formula	symmetry	method	remark	result
monoclinic MnSiS4	C2/m, monoclinic	r²SCAN+rVV10	-	mean Mn spin magnetic moment including the spin polarization it induces 3 μ_B
tetragonal CuVSb	I4/mmm, tetragonal	r2SCAN	With all its spins parallel, the crystal lies 64 meV per spin above this order in r2SCAN, which is far less than in the model. So its spins don't follow the model, and none of these values can be relied on	mean V spin magnetic moment including the spin polarization it induces 1.45 μ_B
CrSnGeO6	P42nm	r²SCAN+U	-	mean Cr spin magnetic moment including the spin polarization it induces 2 μ_B
orthorhombic VF4	Pbam, orthorhombic	r²SCAN+U+rVV10	-	mean V spin magnetic moment including the spin polarization it induces 1 μ_B
tetragonal V2Ba2OSe2F2	I4/mmm, tetragonal	r2SCAN	-	mean V spin magnetic moment including the spin polarization it induces 3 μ_B
ZrTiTa2	F-43m	r2SCAN	-	mean Ti spin magnetic moment including the spin polarization it induces 2.24 μ_B
rhombohedral GdRbO2	R-3m, rhombohedral	r2SCAN	-	mean Gd spin magnetic moment including the spin polarization it induces 7 μ_B
rhombohedral MnMgTl2O6	R3, rhombohedral	r2SCAN	-	mean Mn spin magnetic moment including the spin polarization it induces 3 μ_B
cubic Sn4Co4Sr3	I-43m, cubic	r2SCAN	-	mean Co spin magnetic moment including the spin polarization it induces 1.52 μ_B
triclinic MoSc2CaO6	P1, triclinic	r²SCAN+U	-	mean Mo spin magnetic moment including the spin polarization it induces 2 μ_B
Rb2IrBr2Cl4	I4/mmm	r2SCAN	-	mean Ir spin magnetic moment including the spin polarization it induces 0.99 μ_B
orthorhombic WVO4	Pna21, orthorhombic	r²SCAN+U	-	mean V spin magnetic moment including the spin polarization it induces 2 μ_B; mean W spin magnetic moment including the spin polarization it induces 1 μ_B